Computed values

* chlorine-passivated Si(100)-2×1 surface with one chlorine atom on each dimer atom, etch step (*Si)2(*SiCl)SiCl + HCl(g) → (*Si)2SiCl2 + *SiHCl (HCl breaking the Si-Si dimer bond; doped with As; As in place of a subsurface Si, two bonds from the site), 1.18 nm² slab model: r2SCAN+rVV10 (remark: a state is metallic, and so sensitive to the k-mesh) ZPE correction to E<sub>a</sub> (adsorbed state → TS) -0.05 eV, zero-point vibrational energy (ZPVE) contribution to the transition state energy relative to isolated reactants -0.04 eV, zero-point contribution to the adsorption energy of the reactant 0.01 eV